Computed values

Au4Pd4Cr (I4/mmm, tetragonal)
functional: r2SCAN-L
remark: not the ground state
electronic density of states near the Fermi level (within about 0.4 eV): 0.710 states/eV per atom
spin polarization around the Fermi energy: 38.65 %
highest spin magnetic moment among all atomic sites: 3.406 μB